## elementary step CH3C(O)2CHC(C)O* + * → CH3C(CH)(O)O* + CCO* on Ru(10-11)
r2SCAN+rVV10//rev-vdW-DF2 results
remark: not checked against measurements
ΔEr (each adsorbed species calculated separately): -0.06 eV

## SiF4* → SiF3* + F* on Mo(321)
RPBE//rev-vdW-DF2 results
remark: not checked against measurements
ΔEr (each adsorbed species calculated separately): -1.39 eV